{"formula": "TaCo4Ge5", "sg": "P4/mmm, tetragonal", "xc": "PBEsol", "lowest Γ-point phonon frequency excluding acoustic modes (imaginary reported as negative) [1/cm]": 42.55}
{"formula": "MnNi6In", "sg": "P4/mmm", "xc": "SevenNet-0 (machine-learned potential)", "lowest Γ-point phonon frequency excluding acoustic modes (imaginary reported as negative) [1/cm]": 84.42}
{"formula": "Al3PAsSb", "sg": "P3m1", "xc": "PET-OMAD-S+D3(BJ) (machine-learned potential)", "lowest Γ-point phonon frequency excluding acoustic modes (imaginary reported as negative) [1/cm]": 21.94}
{"formula": "gray As", "sg": "R-3m", "xc": "rVV10", "lowest Γ-point phonon frequency excluding acoustic modes (imaginary reported as negative) [1/cm]": 180.0}
{"formula": "AuCu2Li", "sg": "I-4m2, tetragonal", "xc": "HSE06", "lowest Γ-point phonon frequency excluding acoustic modes (imaginary reported as negative) [1/cm]": 97.73}
{"formula": "PdS", "sg": "P6_3/mmc, hexagonal", "case": "+1% (0001) biaxial strain", "xc": "PBEsol", "lowest Γ-point phonon frequency excluding acoustic modes (imaginary reported as negative) [1/cm]": 80.81}
{"formula": "Mg4MnSTe4", "sg": "I-4, tetragonal", "xc": "PET-OMat-S (machine-learned potential)", "lowest Γ-point phonon frequency excluding acoustic modes (imaginary reported as negative) [1/cm]": 59.27}
{"formula": "LaNi2O4", "sg": "I4_1/a, tetragonal", "xc": "PBEsol", "lowest Γ-point phonon frequency excluding acoustic modes (imaginary reported as negative) [1/cm]": 122.1}